Calculated properties

thermal ALD of Ni on Ni(111) from Ni(EtCp)2, then H2O2, doses: 10 Pa for 2 s then 100 Pa for 10 s, with 5 s purges | a mean-field microkinetic model on optB88-vdW//rev-vdW-DF2 (worse than guessing on published processes) (remark: this model missed its lab check; the model has no sink for the precursor's carbon, so any that stays limits growth; self-limited growth) | net growth per cycle (GPC) of Ni at 300 °C 2.0 atoms/nm² | net growth per cycle (GPC) of Ni at 400 °C 2.4 atoms/nm²